DFT results

Within HSE06, C on O's site next to Ge on Al's site in alpha-Al2O3 [R-3c] (charge 0, spin 1/2, about C1 symmetry, nucleus: Al with 5 O at 1.88 to 2.03 Å and 1 C at 1.91 Å, 1.91 Å from the atom with the most spin) (remark: the isotropic part lacks core polarization) is found to have a ²⁷Al principal hyperfine constant Aii (smallest in magnitude) of -19.3 MHz, a ²⁷Al principal hyperfine constant Aii (middle in magnitude) of -25.8 MHz and a principal ²⁷Al hyperfine coupling of largest magnitude of -26.2 MHz.